Crystal & Case & Theory & Result \\
\hline
an isolated pair of neutral He and Cs atoms & lowest electronic state found & scalar-relativistic r²SCAN & highest occupied orbital energy (0.35 Å apart) -2.44 eV; highest occupied orbital energy (0.4 Å apart) -2.45 eV; highest occupied orbital energy (0.45 Å apart) -2.37 eV; highest occupied orbital energy (0.5 Å apart) -2.29 eV; highest occupied orbital energy (0.6 Å apart) -2.34 eV; highest occupied orbital energy (0.7 Å apart) -2.44 eV \\
an isolated pair of neutral Fe and Nb atoms & lowest electronic state found & scalar-relativistic r²SCAN & highest occupied orbital energy (0.25 Å apart) -4.50 eV; highest occupied orbital energy (0.3 Å apart) -5.18 eV; highest occupied orbital energy (0.35 Å apart) -6.06 eV; highest occupied orbital energy (0.4 Å apart) -6.05 eV; highest occupied orbital energy (0.45 Å apart) -4.80 eV; highest occupied orbital energy (0.5 Å apart) -3.08 eV \\
two-atom system of uncharged Y and Cs in free space & lowest-energy electronic state found & scalar-relativistic r²SCAN & highest occupied orbital energy (2.4 Å apart) -2.89 eV; highest occupied orbital energy (2.6 Å apart) -2.91 eV; highest occupied orbital energy (2.8 Å apart) -2.83 eV; highest occupied orbital energy (3 Å apart) -2.69 eV; highest occupied orbital energy (3.25 Å apart) -2.48 eV \\
two-atom system of uncharged Ni and La in free space & lowest-energy electronic state found & scalar-relativistic r²SCAN & highest occupied orbital energy (1.3 Å apart) -2.94 eV; highest occupied orbital energy (1.4 Å apart) -2.94 eV; highest occupied orbital energy (1.5 Å apart) -2.88 eV; highest occupied orbital energy (1.6 Å apart) -2.78 eV; highest occupied orbital energy (1.8 Å apart) -2.54 eV; highest occupied orbital energy (2 Å apart) -2.99 eV \\
two-atom system of uncharged B and As in free space & lowest-energy electronic state found & scalar-relativistic r²SCAN & highest occupied orbital energy (0.8 Å apart) -7.57 eV; highest occupied orbital energy (0.9 Å apart) -7.55 eV; highest occupied orbital energy (1 Å apart) -7.66 eV; highest occupied orbital energy (1.1 Å apart) -7.87 eV; highest occupied orbital energy (1.2 Å apart) -7.72 eV; highest occupied orbital energy (1.3 Å apart) -7.31 eV \\
two-atom system of uncharged Al and Y in free space & lowest-energy electronic state found & scalar-relativistic r²SCAN & highest occupied orbital energy (1.1 Å apart) -3.20 eV; highest occupied orbital energy (1.2 Å apart) -3.48 eV; highest occupied orbital energy (1.3 Å apart) -3.53 eV; highest occupied orbital energy (1.4 Å apart) -3.56 eV; highest occupied orbital energy (1.5 Å apart) -3.54 eV; highest occupied orbital energy (1.6 Å apart) -3.46 eV \\
two-atom system of uncharged P and Cl in free space & lowest-energy electronic state found & scalar-relativistic r²SCAN & highest occupied orbital energy (0.45 Å apart) -6.94 eV; highest occupied orbital energy (0.5 Å apart) -6.69 eV; highest occupied orbital energy (0.6 Å apart) -4.99 eV; highest occupied orbital energy (0.7 Å apart) -3.23 eV; highest occupied orbital energy (0.8 Å apart) -2.81 eV; highest occupied orbital energy (0.9 Å apart) -3.22 eV \\
two-atom system of uncharged Be and K in free space & lowest-energy electronic state found & scalar-relativistic r²SCAN & highest occupied orbital energy (2.2 Å apart) -2.28 eV; highest occupied orbital energy (2.4 Å apart) -2.11 eV; highest occupied orbital energy (2.6 Å apart) -2.54 eV; highest occupied orbital energy (2.8 Å apart) -2.57 eV; highest occupied orbital energy (3 Å apart) -2.60 eV \\
two-atom system of uncharged Mg and Ar in free space & lowest-energy electronic state found & scalar-relativistic r²SCAN & highest occupied orbital energy (0.125 Å apart) -4.47 eV; highest occupied orbital energy (0.15 Å apart) -4.85 eV; highest occupied orbital energy (0.2 Å apart) -5.30 eV; highest occupied orbital energy (0.25 Å apart) -5.35 eV; highest occupied orbital energy (0.3 Å apart) -4.34 eV; highest occupied orbital energy (0.35 Å apart) -6.15 eV \\
two-atom system of uncharged Be and Al in free space & lowest-energy electronic state found & scalar-relativistic r²SCAN & highest occupied orbital energy (2 Å apart) -4.39 eV; highest occupied orbital energy (2.2 Å apart) -4.13 eV \\
two-atom system of uncharged P and Zn in free space & lowest-energy electronic state found & scalar-relativistic r²SCAN & highest occupied orbital energy (1.1 Å apart) -6.45 eV; highest occupied orbital energy (1.2 Å apart) -6.18 eV; highest occupied orbital energy (1.3 Å apart) -5.94 eV; highest occupied orbital energy (1.4 Å apart) -5.72 eV; highest occupied orbital energy (1.5 Å apart) -5.53 eV; highest occupied orbital energy (1.6 Å apart) -5.35 eV \\
two-atom system of uncharged P and K in free space & lowest-energy electronic state found & scalar-relativistic r²SCAN & highest occupied orbital energy (1 Å apart) -3.64 eV; highest occupied orbital energy (1.1 Å apart) -3.79 eV; highest occupied orbital energy (1.2 Å apart) -3.95 eV; highest occupied orbital energy (1.3 Å apart) -4.06 eV; highest occupied orbital energy (1.4 Å apart) -4.12 eV; highest occupied orbital energy (1.5 Å apart) -4.13 eV \\
two-atom system of uncharged Ar and Zn in free space & lowest-energy electronic state found & scalar-relativistic r²SCAN & highest occupied orbital energy (1.1 Å apart) -4.00 eV; highest occupied orbital energy (1.2 Å apart) -3.97 eV; highest occupied orbital energy (1.3 Å apart) -3.96 eV; highest occupied orbital energy (1.4 Å apart) -3.99 eV; highest occupied orbital energy (1.5 Å apart) -4.05 eV; highest occupied orbital energy (1.6 Å apart) -4.14 eV \\
neutral Si atom interacting with a second neutral Si atom in vacuum & lowest-energy electronic state found & scalar-relativistic r²SCAN & highest occupied orbital energy (0.4 Å apart) -6.54 eV; highest occupied orbital energy (0.45 Å apart) -4.20 eV; highest occupied orbital energy (0.5 Å apart) -6.37 eV; highest occupied orbital energy (0.6 Å apart) -6.98 eV; highest occupied orbital energy (0.7 Å apart) -7.21 eV; highest occupied orbital energy (0.8 Å apart) -7.24 eV \\
two-atom system of uncharged Ge and Kr in free space & lowest-energy electronic state found & scalar-relativistic r²SCAN & highest occupied orbital energy (1.2 Å apart) -3.32 eV; highest occupied orbital energy (1.3 Å apart) -3.39 eV; highest occupied orbital energy (1.4 Å apart) -3.46 eV; highest occupied orbital energy (1.5 Å apart) -3.53 eV; highest occupied orbital energy (1.6 Å apart) -3.61 eV; highest occupied orbital energy (1.8 Å apart) -3.76 eV \\
two-atom system of uncharged Cl and Te in free space & lowest-energy electronic state found & scalar-relativistic r²SCAN & highest occupied orbital energy (0.25 Å apart) -2.49 eV; highest occupied orbital energy (0.3 Å apart) -3.41 eV; highest occupied orbital energy (0.35 Å apart) -2.38 eV; highest occupied orbital energy (0.4 Å apart) -1.96 eV; highest occupied orbital energy (0.45 Å apart) -2.09 eV; highest occupied orbital energy (0.5 Å apart) -3.12 eV \\